Crystal, Case, Method, Remark, Result
monoclinic ZrO2, "complex of a substitutional gallium impurity at the zirconium site and a substitutional nitrogen impurity at the oxygen site, most stable configuration of each charge state", hybrid DFT (HSE06), the supercell may bias an open shell's anisotropy; not checked against measurements, transition level above the valence band top at a hydrostatic volume change of -1.5% (+4/+3) 0.839 eV; transition level above the valence band top at a hydrostatic volume change of +1.5% (+4/+3) 0.929 eV; transition level above the valence band top at -2% biaxial strain in the (001) plane (+4/+3) 0.934 eV; transition level above the valence band top at +2% biaxial strain in the (001) plane (+4/+3) 0.877 eV; transition level above the valence band top at -1% strain under uniaxial stress along [100] (+4/+3) 0.934 eV; transition level above the valence band top at +1% strain under uniaxial stress along [100] (+4/+3) 0.814 eV
4H-SiC, "complex of a substitutional magnesium impurity at the silicon site and a substitutional scandium impurity at the silicon site, most stable configuration of each charge state", hybrid DFT (HSE06), the spin is unsure; not checked against measurements, transition level above the valence band top at a hydrostatic volume change of -1.5% (0/-1) 0.674 eV; transition level above the valence band top at a hydrostatic volume change of +1.5% (0/-1) 0.683 eV; transition level above the valence band top at -2% biaxial strain in the (001) plane (0/-1) 0.688 eV; transition level above the valence band top at +2% biaxial strain in the (001) plane (0/-1) 0.532 eV; transition level above the valence band top at -1% strain under uniaxial stress along [100] in the most favourable orientation (0/-1) 0.589 eV; transition level above the valence band top at +1% strain under uniaxial stress along [100] in the most favourable orientation (0/-1) 0.606 eV